First-principles data

When Y2CI2 (#164) is calculated with BEEF-vdW, the arithmetic mean of the Voigt and Reuss shear moduli is 15.38 GPa, the Hill-averaged Young's modulus is 38.98 GPa, the elastic tensor component C11 is 104.6 GPa, the elastic tensor component C12 is 29.21 GPa and the elastic tensor component C13 is 5.20 GPa.